Task: estimate the r2SCAN+rVV10 result for GaBe2CuTe4 [I-42m, no. 121].
Answer: B0 60 GPa

Q: What does hybrid DFT (HSE06) give for Zr6O11 [Pmm2, no. 25]?
A: The calculated Eg is 1.2 eV.

Q: What does r2SCAN+rVV10 give for the (100) surface of Li3MgBeAl7Sb4Te8 [P1]?
A: The specific surface energy is 0.5 J/m^2.

Task: estimate the r2SCAN+rVV10 result for Ta2S [P4/nmm, no. 129].
Answer: ΔEf -0.7 eV/atom

Q: What does r2SCAN+U+rVV10 give for AgMnAsO4 [Pnma]?
A: The B0 is 108 GPa.

Task: estimate the RPBE result for a W2N3(0001) slab [P6_3/mmc, no. 194].
Answer: E_ads(H) from RPBE -1.41 eV

Task: estimate the DFT (r2SCAN) result for TaHfBa2KO7 [P4/nmm, no. 129].
Answer: ΔEf -3.2 eV/atom

Q: What does r2SCAN+rVV10 give for Co2AgSe4 [Fd-3m, no. 227]?
A: The ΔEf is -0.3 eV/atom.

Q: What does hybrid DFT (HSE06) give for ordered Ba0.25Sr0.75Cu3O4 [Immm, no. 71] (remark: the magnetic order is undecided)?
A: The max. atomic moment is 0.69 μ_B, the saturation magnetic polarisation Js is 0.00 T and the magnetic energy difference ΔE = E_other − EFM (lowest-energy other order) is -107 meV per magnetic atom.

Q: What does DFT (r2SCAN) give for TiCdCu2S4 [P-42m, no. 111]?
A: The ΔEf is -0.8 eV/atom.

Q: What does DFT (r2SCAN) give for Cd4PoSe3 [I-42m, no. 121]?
A: The ρ is 6.01 g/cm³, the decomposition energy ΔEd (compound minus competing phases) is 18 meV per atom and the cohesive energy is 2.40 eV/atom.

Q: What does G0W0 with spin-orbit coupling give for NaCs3Se [Pm-3m, no. 221]?
A: The calculated Eg is 1.1 eV.

Task: estimate the an estimate of Ce³⁺'s light (r2SCAN+U ΔSCF and a learned potential's force constants, scaled to measurement) result for Sc2GdRb3O6 [C2/m, no. 12].
Answer: predicted energy of the 5d–4f luminescence of Ce³⁺ 1.64 eV

Q: What does DFT (r2SCAN) give for Al3Co4Si [P4/mmm, no. 123]?
A: The B0 is 202 GPa.

Task: estimate the PET-MAD, on structures that it relaxed and DFT didn't result for an Al11Zn10Cu2Pd24Ta(11-20) slab [P-3m1, no. 164] (remark: on the TaPd12Cu2Zn4Al5 side of (11−20), next to Al, Pd, Ta and Zn).
Answer: dissociative adsorption energy of N2 with fragments on neighboring sites, relaxed and evaluated with a machine-learned potential -1.26 eV

Task: estimate the r2SCANh result for Ga8Ho3 [Immm, no. 71].
Answer: ρ 8.16 g/cm³ and decomposition energy ΔEd (compound minus competing phases) 23 meV per atom